Computed values

Formula	Case	Method	Remark	C 1s binding energy shift due to final-state effects, relative to the average inside the 4H-SiC with the defect absent [eV]
4H-SiC(11-20) with an overlayer of SiO<sub>2</sub>	C atom (bonded to 3 Si at 1.84 to 1.85 Å; 2.3 Å from the defect's centre; 2.2 Å into the 4H-SiC from the interface) at a Si vacancy with added 2 H (charge -1; spin moment 1 μB; 2.1 Å into the 4H-SiC from the interface) in a stack	PBEsol ΔSCF on HSE06 geometries	atoms' shifts narrowly missed their lab check; one small model of the interface; includes a move of the unpaired electrons, which photoemission may not show	-1.03